| Crystal | Symmetry | Functional | Remark | Bulk modulus [GPa] |
|---|---|---|---|---|
| RhNiCd2 | #123 | MACE-MPA-0 (machine-learned potential) | doubtful: it relaxed to a cell whose proportions differ from the given one's by over 8% | 114 |
| Ag2ZnSnSTe3 | #8 | PET-OMat-S (machine-learned potential) | - | 41 |
| NbPdGa | #194 | PBEsol | - | 185 |
| La2Co2NiPtAs4 | #21 | r2SCAN | doubtful | 103 |
| RhPt2 | #164 | r2SCAN | - | 276 |
| CsBe2Cl5 | #5 | HSE06 | - | 11 |
| Sr3CaNi4C4 | #121 | PET-OMat-S (machine-learned potential) | - | 86 |
| ZrPbTe | #129 | PBEsol | - | 85 |